DFT results

At the r2SCAN level, CaSr7Si4S16 [P1, triclinic] shows a ρ of 3.10 g/cm3, a formation energy with respect to competing phases of 3 meV atom⁻¹ and a crystal binding energy relative to isolated atoms of 4.69 eV atom⁻¹.
At the r2SCAN level, delafossite LaCuO2 [R-3m] shows a ρ of 5.33 g/cm3 and a formation energy with respect to competing phases of 18 meV atom⁻¹.